Crystal	Space group	Functional	Energy of formation [eV/atom]
Cu3Li4MnO16P4	Pm	r2SCAN+U	-2.21
La8Ag2Zn	C2/m	DFT (r2SCAN)	-0.15
Cs2U3HfO12	R-3m	DFT (r2SCAN)	-3.23
C9H10ClCuNO3P	P-1	r2SCAN+rVV10	-0.28
B2Ba3PtRh6	R-3m	DFT (r2SCAN)	-0.46
Na3NpTe6Ti2	C2/m	r2SCAN+rVV10	-1.08
CoMnO6Sr2	I4/mmm	r2SCAN+U	-2.19
Na2TlYI6	R3	r2SCAN+rVV10	-1.35
Br12CaCd3Rb4	Im-3m	r2SCAN+rVV10	-1.60
antiperovskite Ca3OPb	-	DFT (r2SCAN)	-1.76
Co6InY12	Im-3	DFT (r2SCAN)	-0.15
Zn2MnWO6	P21/c	r2SCAN+U	-1.94